r2SCAN meta-GGA run on Sc6CuAs2 in P-62m finished: reflectance (450 nm) = 34 %, reflectance (550 nm) = 40 %, reflectance (633 nm) = 47 %, reflectance (650 nm) = 48 %
r2SCAN+U run on Li2CdNpF8 in I-4 finished: electrons per atom (filled shells, F 2p) = 5.6, band centre from the valence band top (filled shells, F 2p) = -3.30 eV
r2SCAN meta-GGA run on VTa₄S₈ in P6₃/mmc finished: nearest neighbours (V–S) = 2.44 Å, nearest neighbours (Ta–S) = 2.45 Å
r2SCAN meta-GGA run on BaMgAg2 in R3m finished: absorption of a small sphere in water (400 to 700 nm) = 45 μm²/μm³, absorption of a small sphere in water (700 to 1350 nm) = 5.4 μm²/μm³